Calculated properties

1. tetragonal ScCuSe2 in I-42d: GGA-PBEsol second-order elastic constant C33 78.75 GPa, second-order elastic constant C44 10.63 GPa, Voigt-Reuss-Hill Poisson ratio ν_VRH 0.437, aggregate compressional wave velocity VP 4.057 km/s, polycrystalline transverse sound velocity 1.356 km/s, θD from elastic constants 160.3 K
2. monoclinic HgCdMgTe3 in Cm: PET-OMAD-S (machine-learned potential) frequency of the lowest Γ-point optical mode (negative values denote imaginary frequencies) 20.20 cm-1
3. RbGaPH in P63mc: PET-OMAD-S+D3(BJ) (machine-learned potential) Hill shear modulus 27.31 GPa, VRH-averaged elastic modulus E 67.31 GPa, second-order elastic constant C11 87.45 GPa, second-order elastic constant C12 36.12 GPa, second-order elastic constant C13 21.93 GPa, second-order elastic constant C33 56.45 GPa
4. rhombohedral ZnCuBa2 in R3m, pressure: 3 GPa: rev-vdW-DF2 average volume per atom 30.5 Å3/atom
5. cubic SnTi3 in Pm-3m, +0.8% (001) biaxial strain: r²SCAN mass density 6.051 g/cm^3, ⟨dNN⟩ 2.932 Å, distance from tin to the closest atom in its first coordination shell 2.932 Å, longest Sn bond length in the first coordination shell 2.961 Å, strain component in the direction normal to (001) -1.216 %; vs measured: unstrained SnTi3 (P63/mmc): density 6 g/cm³
6. cubic Cu2AgPt in Fm-3m: WC mean density of states in a window of roughly ±0.2 eV centred on EF 0.296 states/eV per atom, mean magnitude of the group velocity on the Fermi surface 8.076 10⁵ m/s
7. Pb2SnSTe2 in P3m1: GGA-PBEsol heat of formation -0.39 eV per atom
8. trigonal Al5InAs3Sb3 in P3m1, -1% (11-20) biaxial strain: HSE06 (remark: without LO-TO splitting) highest-frequency Γ mode without LO–TO splitting 382 cm-1